- amorphous HfO2 with 6.7 OH per nm², reaction [C6H6N]* + ZnEt2 → Et* + [C6H6N]ZnEt (ZnEt2 = diethylzinc) at a full inhibitor layer of aniline (bound by aniline + OH* → C6H6N* + H2O; 4.2 per nm²), less one molecule per cell,, 1.19 nm² cell, gas at 10 Pa: transition-state theory on r2SCAN+rVV10 (remark: not checked against measurements; no saddle was found; one patch of a glass that a learned potential made; the products lie above the transition state; with estimated vibrations) log10 of the net rate per site in s⁻¹ at 150 °C, for this reaction in the absence of competing ones -10.4, log10 of the net rate per site in s⁻¹ at 250 °C, for this reaction in the absence of competing ones -7.7, log10 of the net rate per site in s⁻¹ at 350 °C, for this reaction in the absence of competing ones -5.8